Calculations on Ba5PbTl2 (space group I4/mcm) with r2SCAN+rVV10 yield a magnetization M of 0.21 μB per atom.

Calculations on AlNi2 (space group Pnma) with r²SCAN yield a crystallographic density D_x of 7.12 g/cm3, an energy relative to competing phases of 16 meV/atom, a cohesive energy per atom of 4.80 eV/atom and a total DOS at the Fermi energy of 0.62 per eV per atom.